Computed values

1. HCOOH(ads) → COOH(ads) + H(ads) on Mo(321) at a CH$_2$CHCH$_2$ precoverage of 2.7 nm⁻², 1.11 nm² cell: harmonic transition-state theory on optB88-vdW//rev-vdW-DF2 (remark: the same calculation in rev-vdW-DF2 missed its lab check on clean surfaces' barriers; the barrier may be too high, as the path starts above the reactants' lowest state) decadic logarithm of the forward rate coefficient in s⁻¹ at 200 °C 7.1, decadic logarithm of the forward rate coefficient in s⁻¹ at 300 °C 8.2, decadic logarithm of the forward rate coefficient in s⁻¹ at 400 °C 9.0, log10 k$_b$ (s⁻¹ per site, unit coverages) at 300 °C 2.7
2. reaction HCHO* → CH$_2$* + O* on Rh(111) precovered with 1.3 hfac per nm², 1.57 nm² cell, hfac: hexafluoroacetylacetonate: harmonic transition-state theory on rev-vdW-DF2 (remark: this method missed its lab check on clean surfaces' barriers) decadic logarithm of the forward rate coefficient in s⁻¹ at 200 °C 2.1, decadic logarithm of the forward rate coefficient in s⁻¹ at 300 °C 4.1, decadic logarithm of the forward rate coefficient in s⁻¹ at 400 °C 5.5, log10 k$_b$ (s⁻¹ per site, unit coverages) at 300 °C 1.2
3. reaction Ir(MeCp)(cod)* → Ir(cyclo[C(CH2)CHCHCHCH])(cod)* + H* on Ir(211) precovered with 5.5 H per nm², 1.82 nm² cell, cod: 1,5-cyclooctadiene: harmonic transition-state theory on rev-vdW-DF2 (remark: this method missed its lab check on clean surfaces' barriers; an adsorbate's ring lies on the surface, and has nearly left its metal; the barrier may be far too high, as the path may not begin at the reactant's lowest pose; may be too fast, as any rise to the separated fragments isn't counted) decadic logarithm of the forward rate coefficient in s⁻¹ at 200 °C 5.6, decadic logarithm of the forward rate coefficient in s⁻¹ at 300 °C 6.8, decadic logarithm of the forward rate coefficient in s⁻¹ at 400 °C 7.6
4. O$_2$* → 2 O* over amidinate-covered Ru(10-15) at a Me-amd density of 2.4 nm⁻², 1.69 nm² cell, Me-amd: N,N'-dimethylacetamidinate: harmonic transition-state theory on RPBE//rev-vdW-DF2 (remark: an adsorbed state may be short-lived; it may split as it lands) decadic logarithm of the forward rate coefficient in s⁻¹ at 200 °C 13.0, decadic logarithm of the forward rate coefficient in s⁻¹ at 300 °C 13.0, decadic logarithm of the forward rate coefficient in s⁻¹ at 400 °C 13.0
5. *CH$_3$C(CH)NCHCH decomposition to *CH$_3$CCH + *CHCHN over the Ni/Si-terminated (010) facet of NiSi (lattice constants b < a < c): harmonic transition-state theory on RPBE//rev-vdW-DF2 decadic logarithm of the forward rate coefficient in s⁻¹ at 200 °C -0.8, decadic logarithm of the forward rate coefficient in s⁻¹ at 300 °C 1.5, decadic logarithm of the forward rate coefficient in s⁻¹ at 400 °C 3.1, log10 k$_b$ (s⁻¹ per site, unit coverages) at 300 °C 0.8
6. decomposition of chemisorbed or physisorbed CH$_2$CNH to surface-bound CH$_2$CN and H on Co/Si-terminated CoSi$_2$(110): harmonic transition-state theory on rev-vdW-DF2 (remark: this method missed its lab check on barriers) decadic logarithm of the forward rate coefficient in s⁻¹ at 200 °C 1.8, decadic logarithm of the forward rate coefficient in s⁻¹ at 300 °C 3.8, decadic logarithm of the forward rate coefficient in s⁻¹ at 400 °C 5.2, log10 k$_b$ (s⁻¹ per site, unit coverages) at 300 °C 7.7, log10 of the probability of reaction per surface impingement from the gas at 300 °C 0.0
7. 1-dimethylamino-2-propoxide ligand loss from AlH(dmap)* on Al-terminated Ni$_2$Al$_3$(10-11), leaving AlH* and dmap* on the surface, dmap: 1-dimethylamino-2-propoxide: harmonic transition-state theory on r²SCAN+rVV10//rev-vdW-DF2 (remark: the same calculation in rev-vdW-DF2 missed its lab check on barriers; DFT didn't follow the whole path) decadic logarithm of the forward rate coefficient in s⁻¹ at 200 °C 0.6, decadic logarithm of the forward rate coefficient in s⁻¹ at 300 °C 2.8, decadic logarithm of the forward rate coefficient in s⁻¹ at 400 °C 4.3, log10 k$_b$ (s⁻¹ per site, unit coverages) at 300 °C 1.8